Computed values

| formula | space group | method | theoretical min. direct gap [eV] |
|---|---|---|---|
| Al$_3$BC$_3$ | P$\bar{3}$c1 | HSE06 | 3.13 |